{"formula": "Cl at the Σ11 (113)[1-10] symmetric tilt grain boundary of fcc Ag", "case": "1 solute atom per 0.70 nm²", "xc": "DFT-r2SCAN", "remark": "not checked against measurements", "E_seg^FS (substitutional site in bulk Ag → most stable site on either fracture surface, negative = bound) [eV]": -2.07}